Computed values

Crystal; Symmetry; Case; Method; Remark; Result
near-interface Ga dangling bond backed by three N, SiO2 on the polar faces of Al0.25Ga0.75N; -; 0.6 Å into the Al0.25Ga0.75N from interface 1, the metal face, (0001), of Al0.25Ga0.75N against SiO2, total charge 0, reaction: among the atoms of Ga-H + H′2, a step that breaks Ga-H and H-H and forms Ga-O and H-H; r2SCAN + transition-state theory with a kT/h prefactor; "one path at one site in one model; a more direct path may be much lower; the H2 is bound to the site; not checked against measurements"; "common logarithm of the forward rate coefficient in s⁻¹, with zero-point correction, at 125 °C 6.1; common logarithm of the forward rate coefficient in s⁻¹, with zero-point correction, at 400 °C 9.1"
a-In–Ga–Zn–O with cation ratio In:Ga:Zn = 5:1:3; -; "O atom (bonded to 3 In and 1 Zn; 2.91 Å from the defect) at interstitial H (charge +1; as a hydroxyl; nearest metals Zn at 2.4 Å, Zn at 2.5 Å, Zn at 2.5 Å, In at 2.6 Å and In at 2.7 Å)"; r2SCAN; "not checked against measurements; a learned potential made the glass; the structure isn't a minimum in HSE06; includes a lasting rearrangement of the glass; without the cell's charged background, about 0.2 eV higher per unit of positive charge; with the core hole its sign may differ"; "O 1s BE shift (initial state only) vs. mean O BE of the defect-free film 0.12 eV; change in the atom's initial-state O 1s binding energy on introducing the defect 0.10 eV"
low quartz (silicon(IV) oxide); -; P_Si-Sn_Si pair, charge 0, spin 1/2, about C1 symmetry, nucleus: O with 2 Si at 1.61 to 1.62 Å, 3.33 Å from the atom with the most spin; HSE06; -; "smallest-magnitude principal value of the ¹⁷O hyperfine tensor -15.8 MHz; principal component of A(¹⁷O) with the second-largest magnitude -15.9 MHz; ¹⁷O A-tensor eigenvalue of largest magnitude -21.7 MHz; core-polarization contribution to the ¹⁷O isotropic hyperfine coupling constant 1.10 MHz"
amorphous oxide of Ga and Zn in the atomic ratio 5:1; -; "O atom (neighbours Ga at 1.77 Å (which has 4 O), Ga at 1.78 Å (4 O); 2.84 Å from the defect) at an O vacancy (charge +2; the missing O was bonded to 3 Ga; nearest metals Ga at 2.2 Å, Ga at 2.4 Å, Ga at 2.5 Å, Ga at 2.5 Å and Ga at 2.8 Å)"; r2SCAN ΔSCF; "not checked against measurements; a learned potential made the glass; includes a lasting rearrangement of the glass; without the cell's charged background, about 0.2 eV higher per unit of positive charge"; O 1s core-level binding energy shift relative to the O average in the defect-free film -0.61 eV
a-InGaZnO4 with 6.9 surface OH sites per nm²; -; "band of the O-H stretch of hydrogen-bonded OH bonded to Ga and In (the lower in wavenumber of 2 such; one mode per cell) at the reacting site before the step O-H* + O-SiH2(NEt2)* → (O)2SiH2* + HNEt2 (earlier: SiH2(NEt2)2 binds at O-H and loses NEt2 as HNEt2), cell covering 1.2 square nanometres"; rev-vdW-DF2; one small patch, and a learned potential made the glass; mean bond length ⟨r⟩ of the stretching bonds 1.002 angstrom
a-In–Ga–Zn–O with cation ratio In:Ga:Zn = 2:1:1; -; "O atom (bonded to 1 In, 1 Ga and 1 Zn; 3.88 Å from the defect) at interstitial H (charge +1; as a hydroxyl; nearest metals Ga at 2.4 Å, Ga at 2.6 Å, Ga at 2.8 Å, In at 3.1 Å and Zn at 3.1 Å)"; HSE06 on r2SCAN geometries; "such values missed their lab check; a learned potential made the glass"; ¹⁷O quadrupole coupling constant (C_Q) 5.22 MHz
an O vacancy near the interface of HfO2/SiO2 on Si(001) (model 2); -; 2.8 Å into the amorphous SiO2 from interface 3, the second interface of SiO2 with HfO2, at a site bonded to 2 Si; HSE06; "one site in one model; a metastable level; the carrier is trapped on other atoms nearby; its rebonding leaves an atom further out short of a bond; the defect moves or rebonds away from this site; not converged with the cell's size; this method missed its lab check"; "trap energy ET − EV for the +2/+1 transition, referenced to the Si valence band 0.63 eV; separation of the Si conduction-band bottom from the +2/+1 charge-state transition level, E_CBM − ε 0.50 eV; +2/+1 trap level above the valence band edge of amorphous HfO2 3.38 eV; CTL (+2/+1) depth below the a-HfO2 CBM 2.18 eV; +2/+1 trap level above the valence band edge of amorphous SiO2 4.27 eV; CTL (+2/+1) depth below the a-SiO2 CBM 3.20 eV"
amorphous phase of Ni72Al18O10; -; melt-quenched, spin-polarised run started ferromagnetic; r2SCAN on PBEsol geometries; "its elements have begun to separate, so it may depend on the cell's size; this functional tends to overestimate metals' moments; a learned potential made the glass"; DOS at the Fermi level 0.86 states/(eV atom)
post-reaction complex of the ligand exchange WHCl5 + AlH3 → WH2Cl4 + AlH2Cl in the gas phase; -; singlet state; ωB97X-D3(BJ); -; "Al–Cl distance (bond formed in the reaction) 2.25 angstrom; MBO of the Al–Cl bond that forms in the reaction 0.72"
reaction Rh(EtCp)(cod)* → Rh(cod)* + (EtCp)* on Rh(111) precovered with 7.6 O per nm²; -; 1.57 nm² cell, cod: 1,5-cyclooctadiene; harmonic transition-state theory on r2SCAN+rVV10//rev-vdW-DF2; "the same calculation in rev-vdW-DF2 missed its lab check on clean surfaces' barriers; the layer has a lower arrangement that the search missed; the layer rearranges into a higher form than its reference, and a lower one may exist; the search may have missed a lower arrangement of the layer; any barrier to entering the layer is left out; the saddle is mainly another motion than the bond's breaking; the slab's lower magnetic state isn't used; may be too fast, as any rise to the separated fragments isn't counted"; log10(reaction probability per collision from the gas) at 300 °C, site blocking by the layer ignored -0.6
the reaction IrF6* → IrF5* + F* on Ir(111) precovered with 15.5 Zn per nm²; -; 1.03 nm² cell; harmonic transition-state theory on rev-vdW-DF2; "this method missed its lab check on clean surfaces' barriers; may be too fast, as any rise to the separated fragments isn't counted"; "log10 kf(200 °C) in s⁻¹ 11.1; log10 kf(300 °C) in s⁻¹ 11.5; log10 kf(400 °C) in s⁻¹ 11.7; log₁₀ of the surface reaction probability per collision from the gas phase at 300 °C 0.0"
Y-doped ferroelectric HfO2 (Pca21, 6.25% cation substitution, 1.56% of O sites vacant for charge compensation) with dopants filling adjacent (001) cation planes one after another; -; uniform P → −P switching, O through the cation planes via Pbcm, unstressed Hf30Y2O63 cell; LDA; not checked against measurements; "transition-state energy for polarization switching, relative to the initial polar state 155.3 meV per formula unit; end-point energy difference of the switching path (final minus initial) at fixed dopant arrangement -0.1 meV per formula unit; ferroelectric polarization Ps along c, half of the total reversal 2P_s 65.6 μC/cm2"
wurtzite AlN; P63mc; Be on Al's site next to Hf on Al's site, charge -1, spin 1/2, about C1 symmetry, nucleus: Be with 4 N at 1.77 to 1.94 Å, part of the defect, 2.92 Å from the atom with the most spin; r2SCAN on HSE06 geometries; -; "isotropic part of the beryllium-9 hyperfine coupling tensor -0.78 MHz; dipolar hyperfine coupling constant T of ⁹Be (A∥ = a_iso + 2T) -0.21 MHz; beryllium-9 nuclear quadrupole coupling constant (NQCC) 0.41 MHz; integrated spin magnetization in the atom's Voronoi volume 0.004 electrons"
Ta; P42/mnm; H trapped at a vacancy, the lowest of the inequivalent Ta sites, H next to 4 Ta, including the vacancy's formation, H taken from H2 gas; RPBE on rescaled r2SCAN geometries; not checked against measurements; "solution energy without ZPE correction 2.33 eV; solution energy including r2SCAN zero-point energy 2.37 eV"
indiffusion of atomic oxygen at the cobalt/silicon-terminated CoSi(100) surface; -; 8 O adatoms per cell (10.3 per nm²), the least tightly bound one going from its lowest-energy absorbed state up to 2.15 Å deep to the lowest-energy one 2.15–4.3 Å deep, the rest staying on the surface; BEEF-vdW on rescaled rev-vdW-DF2 geometries; "not checked against measurements; not the effective barrier, as the route passes a lower minimum that would trap the atom"; ETS − EIS without zero-point energy 2.47 eV
an extra Si atom in amorphous Ni60Nb40; -; relaxed from the largest voids, mean over sites; RPBE on r2SCAN geometries; "the same calculation in r2SCAN missed its lab check; a learned potential made the glass; single hops understate the barrier to diffusion"; minimum single-hop barrier 1.27 eV
reactant complex (RC) for the abstraction MoCl4(g) + SiCl3(g) → MoCl3(g) + SiCl4(g); -; spin-3/2 state; ωB97M-V//ωB97X-D3(BJ); not checked against measurements; enthalpy relative to the separated reactants at 298 K -46.4 kJ mol⁻¹
Cu2Al3; P-3m1; suspended (11-20)-oriented film, 0.61 nm in thickness,, 3 atomic layers thick, [1-100] transport direction, T = 300 K; PBEsol on rescaled r2SCAN geometries; not checked against measurements; "ballistic conductance per width G/W at -0.2 eV relative to the Fermi level 6.37 G₀/nm; ballistic conductance per width G/W at -0.1 eV relative to the Fermi level 6.48 G₀/nm; ballistic conductance per width G/W at +0.1 eV relative to the Fermi level 5.65 G₀/nm; ballistic conductance per width G/W at +0.2 eV relative to the Fermi level 5.92 G₀/nm"
wurtzite beryllium monoxide; P6_3mc; point defect Ar_i, using elemental reference phases for the atomic chemical potentials; HSE06; "a lower state may be missing; the guest may have taken a host atom's site; not checked against measurements"; charge-state +2 formation energy (EF at the VB maximum) 6.11 eV
wurtzite gallium mononitride; -; Fe_Ga-Li_i pair, charge 0, spin 2, about Cs symmetry, nucleus: Ga with 4 N at 1.91 to 1.96 Å, 3.06 Å from the atom with the most spin, mean of 2 alike; r2SCAN on HSE06 geometries; "the isotropic part lacks core polarization; in a test radical the isotropic part was over 25% off the all-electron value"; "⁶⁹Ga isotropic hyperfine coupling 10.5 MHz; Ga-69 dipolar hyperfine constant A_dip (A∥ = A_iso + 2A_dip) 0.76 MHz"
the product complex of the gas-phase ligand exchange MoH2Cp2 + TiCl4 → MoHCp2Cl + TiHCl3; -; singlet; PW6B95-D3(BJ)//ωB97X-D3(BJ); not checked against measurements; enthalpy relative to the separated reactants at 298 K 12.4 kJ mol⁻¹
SiH3N(CH3)2 adsorbed on Ni-terminated δ-Ni2Si(100) (axes b < a < c) precovered with 22.9 Ni per nm²; -; 1.05 nm² of surface per periodic cell; rev-vdW-DF2; "a pose with a barely broken bond is lower; an adsorbed state may be short-lived; it may split as it lands"; "q_Bader(ads) 0.12 e; work-function difference between the surface with and without the adsorbate -0.23 eV; harmonic ν_max of the adsorbate 3033 1/cm"
InAl3As4; P-43m; interstitial Cr, an ordered alloy, with the pure elements as reservoirs; r2SCAN with HSE06 band edges; "a lower state may be missing; not checked against measurements"; "defect formation enthalpy with the Fermi energy at midgap 1.64 eV; most stable charge state with the Fermi level at midgap 1 e"
hydroxylated α-Al2O3(0001), with 15.3 bridging OH per nm²; -; reaction O-H* + SiHMe3 → O-SiMe3* + H2 (first ligand exchange), 1.37 nm² cell; r2SCAN+rVV10; -; "E_HOMO − E_vac of the slab before the reaction step -5.57 eV; E_LUMO of the slab vs. vacuum (before the step) -0.60 eV; Δμz per cell at the TS relative to the surface before reaction (z along the outward normal) -0.56 e Å"
Rh atom dissolved interstitially in amorphous HfAl2O5; -; average of the lowest-energy sites of the cells; HSE06 on r2SCAN geometries; "not checked against measurements; a learned potential made the glass"; "(+2/+3) level relative to the valence band maximum 1.82 eV; (+1/+2) level relative to the valence band maximum 2.39 eV; (0/+1) level relative to the valence band maximum 3.75 eV; (-1/0) level relative to the valence band maximum 4.04 eV"
adsorbed O3 on fluorinated bixbyite-phase In2O3(111) with an F density of 10.1 nm⁻²; -; not dissociated, surface concentration 0.56E14 cm-2; RPBE-D3//r2SCAN+rVV10; "not checked against measurements; one of several forms of this termination"; adsorption energy (negative if bound) -0.31 eV
Cl_O in the Mo(110)/m-HfO2(010)/Mo(110) stack; -; in m-HfO2, 9.9 Å from the outermost atomic plane of the electrode at interface 1, coordinated by 3 Hf, 9.4×10¹³ cm⁻²; r2SCAN; one site in one model; "charge state at the electrode Fermi level 1 e; Bader electron transfer from the defect to the electrode 0.21; QTAIM atomic charge of Cl -0.69 e; d_min of the Cl atom (bond to Hf) 2.400 angstrom"
monoclinic ZrO2; P21/c; Ge on Zr's site next to Sr on Zr's site, charge -1, spin 1/2, about C1 symmetry, nucleus: Sr with 7 O at 2.29 to 2.57 Å, part of the defect, 4.45 Å from the atom with the most spin; PBEsol on HSE06 geometries; "this charge is never the stable one; the sign means little, as η is near 1"; electric quadrupole coupling constant of strontium-87 -81.3 MHz
amorphous HfO2 on amorphous In3GaZn2O8; -; "O atom (bonded to 2 Hf at 2.08 to 2.10 Å and 1 In at 2.13 Å; 1.9 Å from the defect's centre; 0.9 Å into the amorphous HfO2 from the interface) at an O vacancy (charge +2; 0.7 Å into the amorphous In3GaZn2O8 from the interface) in a stack"; PBEsol ΔSCF on HSE06 geometries; "atoms' shifts narrowly missed their lab check; one small model of the interface"; "O 1s XPS peak shift toward higher binding energy from the average position inside the amorphous HfO2 before the defect is introduced 0.87 eV; O 1s core-level shift in the initial-state approximation, relative to the average for atoms inside the amorphous HfO2 in the absence of the defect 1.02 eV; core-hole relaxation contribution to the O 1s chemical shift vs. the defect-free a-HfO2 interior average -0.15 eV"
tetragonal strontium titanium oxide; I4/mcm; point defect Re_Ti, charge +2, spin 1/2, about C1 symmetry, nucleus: O with 1 Re at 1.91 Å, 1 Ti at 2.09 Å and 2 Sr at 2.73 Å, 1.91 Å from the atom with the most spin, mean of 2 alike; PBEsol on HSE06 geometries; some of the distortion may be the host's own; "¹⁷O hyperfine coupling (Axx + Ayy + Azz)/3 -0.15 MHz; A_dip(¹⁷O) (A∥ = A_iso + 2A_dip) -10.6 MHz; nuclear quadrupole coupling constant of ¹⁷O -2.20 MHz; integrated spin magnetization in the atom's Voronoi volume 0.075 electrons"
Mo replacing Si at the (114)[1-10] STGB in C11b WSi2; -; one impurity atom per 0.82 nm²; RPBE; "not checked against measurements; the fracture surfaces are metastable"; change in Griffith work of interfacial separation per solute atom (Rice-Wang, negative if embrittling), solute kept at the site where cleavage finds it 0.75 eV
near-interface Ga vacancy, HfO2 on (110) GaAs; -; GaAs side of interface 2, 7.1 Å in, lower GaAs (110) face against HfO2, 4 As first neighbours; HSE06; "one site in one model; the defect moves or rebonds away from this site; this method missed its lab check"; "+3/+1 CTL relative to the GaAs VBM 0.04 eV; CTL (+3/+1) depth below the GaAs CBM 1.21 eV; +3/+1 trap level above the valence band edge of amorphous HfO2 3.23 eV; CTL (+3/+1) depth below the a-HfO2 CBM 2.32 eV; +1/-2 CTL relative to the GaAs VBM 0.42 eV; CTL (+1/-2) depth below the GaAs CBM 0.83 eV"